Computed values

ωB97X-D3(BJ) gives gaseous PbMe4⁻ (doublet, anion of: tetramethyllead) (remark: the ion is at best metastable) a smallest lead–carbon internuclear separation (central atom to ligand) of 2.289 angstrom, a maximum Pb–C distance (central atom to ligand) of 2.446 angstrom, a θ_min(C–Pb–C) of 94 deg and a θ_max(C–Pb–C) of 168 deg.

optB88-vdW//rev-vdW-DF2 predicts that the reaction CCCHCCC* → CHCCC* + C2* on Mo(321) (remark: the same calculation in rev-vdW-DF2 missed its lab check) has a forward barrier E_a,fwd, referenced to the adsorbed reactant of 0.84 eV.

r2SCAN ΔSCF on r2SCAN+rVV10 geometries gives an N atom (bonded to 2 H and N) of intact adsorbed N2H4 on p(2×2) asymmetric-dimer reconstruction of clean Si(100) (θ = 0.85 nm⁻²) (remark: at best metastable, as a reacted form is lower; less sure, as electrons probably drifted into a level that the hole pulls down) a N 1s core ionization energy (relative to the vacuum level of the surface with no adsorbate, calibrated using one experimental peak) of 405.42 eV.

DD-PBE0 on HSE06 geometries predicts that Cu on Ti's site in rutile TiO2 [P42/mnm] (charge -2, spin 1/2, about C2h symmetry, nucleus: O with 2 Ti at 1.82 to 1.91 Å and 1 Cu at 2.10 Å, 2.1 Å from the atom with the most spin, mean of 2 alike) has a ¹⁷O Fermi contact term of -17.8 MHz, an A_dip(¹⁷O) (A∥ = A_iso + 2A_dip) of -8.05 MHz, a C_Q(¹⁷O) of -1.86 MHz and a spin density integrated over the atom's Voronoi cell of 0.044 electrons.